r2SCAN predicts that La$_3$CoGe$_2$ in Pnma has an electrons per atom (filled shells, Ge 4s) of 1.4, a band centre from the Fermi level (filled shells, Ge 4s) of -8.09 eV, an electrons per atom (filled shells, Ge 4p) of 3.0 and a band centre from the Fermi level (filled shells, Ge 4p) of -1.90 eV.